First-principles data

[PBEsol ΔSCF on r2SCAN+rVV10 geometries] bare GaN(10-10), surface Ga atom (bonded to 3 N, and to P of the adsorbate; 0.1 Å below the adsorbate-free surface's top heavy atom) beside intact adsorbed PH3, coverage 1.01 per nm² (remark: its lab check passed, but had no case like this; its calibration, in a metal, may not carry over): Ga 2p3/2 core-level binding energy (CLBE, from the surface's pre-adsorption vacuum level, aligned to one measured peak) = 1121.88 eV
[PBEsol ΔSCF on r2SCAN+rVV10 geometries] (010)-oriented β-Ga2O3 with a hydroxylated surface (terminal OH: 5.8 × 10¹⁴ cm⁻², bridging OH: 5.8 × 10¹⁴ cm⁻²), Ga atom (in C2H6GaO; bonded to O and C, and to 2 O of the surface) of the adsorbed product of the step O-GaMe2* + N2O → O-GaMe(OMe)* + N2 (earlier: GaMe3 binds at O-H and loses Me as CH4), areal coverage of 0.73 per square nanometer (remark: its lab check passed, but had no case like this; its calibration, in a metal, may not carry over; the product may have lower forms): Ga 2p3/2 core-level binding energy (CLBE, from the surface's pre-adsorption vacuum level, aligned to one measured peak) = 1122.83 eV